Simulation summary

Compound & System & Functional & Remark & Log10 of the equilibrium fractional coverage by the intact molecule, ignoring reactions (250 °C) \\
\hline
methylated amorphous SiO2 (a model of SiOCH), with 2.8 Si-CH3 and 1.4 OH per nm², carrying the product of Mo(CO)6 → Mo(CO)5* + CO & H2 adsorbed, 1.45 nm² cell, gas at 10 Pa & transition-state theory on rev-vdW-DF2//r2SCAN+rVV10 & not checked against measurements; one patch of a glass that a learned potential made; the slab may have a lower form & -7.2 \\
bare TiN(100) & bis(cyclopentadienyl)nickel adsorbed on a full inhibitor layer of butanethiol (bound by BuSH → C4H9S* + ½ H2; 5.6 per nm²), 1.78 nm² cell, gas at 10 Pa & transition-state theory on rev-vdW-DF2//r2SCAN+rVV10 & not checked against measurements; the reference layer relaxed to a lower form; with estimated vibrations & -10.2 \\